DFT results

Task: estimate the GGA-PBEsol result for ordered In0.8Al0.2P0.8As0.2 in Cm, No. 8.
Answer: directional harmonic mean hole mass ⟨1/m_h*⟩⁻¹ 0.147 m0

Q: What does GGA-PBE give for a Zn2MgO3(0 1 0) slab in Imm2, No. 44 (9.8 Å slab)?
A: The ionization energy is 6.12 eV.

Task: estimate the DFT-LDA result for the (10-10) surface of NiAs-type NiBi in P63/mmc (14.5 Å film).
Answer: electronic density of states near the Fermi level (within about 0.2 eV) 0.726 states/eV per atom

Task: estimate the GGA-PBEsol result for the neutral arsenic vacancy (V_{As}) in zinc-blende aluminum arsenide (cell size N_atoms = 32) (remark: doubtful).
Answer: total spin magnetic moment of the cell 0.335 μB and maximum site-projected spin moment 0.016 μB

Q: What does GGA-PBE give for a neutral Ti vacancy in TiHfCN in P4/mmm (under -1% of biaxial strain in the (001) plane (on the ordered crystal's own axes), 32-atom cell)?
A: The electronic density of states near the Fermi level (within about 0.4 eV) is 0.241 states/eV per atom.

Q: What does rev-vdW-DF2 give for a sheet of SnGeSeTe in Pmc21 (1 layer)?
A: The E_f is -0.08 eV atom⁻¹.

Q: What does r²SCAN give for sulfur-site phosphorus (P_{S}) in a sheet of indium monosulfide (InS) (P doping level: 5.56%)?
A: The thickness between the outermost atoms is 5.150 Å, the ⟨d⟩ from the doped site to its 3 NNs is 2.505 Å and the relative change in area per atom is 1.065 %.

Task: estimate the r²SCAN result for an ordered Hf0.5Ti1.5N(0 1 0) slab in Amm2, No. 38 (3.5 Å slab).
Answer: WF 3.76 eV

Q: What does GGA-PBEsol give for a neutral In vacancy in ScIn2Al3N6 in P31m (36-atom cell)?
A: The total spin magnetic moment of the cell is 3 μB.

Task: estimate the GGA-PBEsol result for a (0001) film of Te (about 14 Å thick, with Se for the outermost Te).
Answer: average nearest-neighbor distance ⟨d_NN⟩ 2.674 Å, thickness between the outermost atoms 10.69 Å and substituent–host nearest-neighbor distance in the film 2.497 Å

Task: estimate the r²SCAN result for a RuTiO4(0 1 0) slab in Cmmm, No. 65 (13.3 Å slab).
Answer: electronic density of states near the Fermi level (within about 0.2 eV) 0.314 states/eV per atom, spin polarization near E_F -89.65 % and maximum site-projected spin moment 1.132 μB

Q: What does GGA-PBEsol give for ordered PbS0.25Se0.25Te0.5 in C2/m, No. 12?
A: The bulk modulus K is 50 GPa.

Q: What does WC give for Ga3Al3As4Sb2 in Cm, No. 8?
A: The m_e* is 0.06 m0.

Task: estimate the GGA-PBE result for Co substituting for Li in LiRhO2 in I41/amd (1 in 8).
Answer: unit-cell edge length a 6.090 Å, cell parameter along the c axis 8.546 Å, ⟨d⟩ from the doped site to its 6 NNs 2.166 Å and lattice volume change on a per-atom basis 0.806 %

Task: estimate the GGA-PBE result for a GaIn2PAs2(1 0 0) slab in Imm2, No. 44 (4.2 Å slab).
Answer: average nearest-neighbor distance ⟨d_NN⟩ 2.444 Å, height difference between the highest and lowest nuclei in the film 2.712 Å and minimum nearest-neighbour distance 2.312 Å

Task: estimate the GGA-PBEsol result for the neutral aluminum vacancy (V_{Al}) in ordered MgGa0.5Al1.5O4 in R-3m, No. 166 (cell size N_atoms = 28).
Answer: theoretical largest spacing between adjacent energy levels near the Fermi level 3.710 eV and theoretical energy of the lowest unoccupied state relative to the highest occupied state 0.000 eV

Task: estimate the PBE+D3(BJ) result for SnTiS4 in C2/m, No. 12.
Answer: electronic density of states near the Fermi level (within about 0.4 eV) 0.205 states/eV per atom

Q: What does GGA-PBEsol give for Hf4C3N in Pm-3m, No. 221?
A: The unit-cell edge length a is 4.577 Å.

Task: estimate the GGA-PBE result for niobium diselenide (NbSe2) in P6_3/mmc, No. 194 (remark: doubtful: it includes the strain energy of another functional's geometry).
Answer: E_f -0.82 eV atom⁻¹

Task: estimate the GGA-PBE result for Al2CuNi in P4/mmm, No. 123 (remark: doubtful: it includes the strain energy of another functional's geometry).
Answer: E_f -0.44 eV atom⁻¹

Task: estimate the GGA-PBE result for Ta2YLaO8 in P1, No. 1.
Answer: mean bond length at the La site for 7-fold coordination 2.462 Å

Q: What does r2SCAN+D4 give for K4BrCl3 in Im-3m?
A: The mean atomic volume is 27.6 Å³ per atom.

Q: What does PET-OMAD-S (machine-learned potential) give for ordered ZnS0.5Se0.5 in P3m1, No. 156?
A: The mean atomic volume is 20.8 Å³ per atom.

Task: estimate the PET-OMAD-S (machine-learned potential) result for a neutral hafnium antisite on the rhodium site (Hf_{Rh}) in L12 Rh3Hf (supercell of 32 atoms, under hafnium-rich conditions).
Answer: ΔE_f -1.07 eV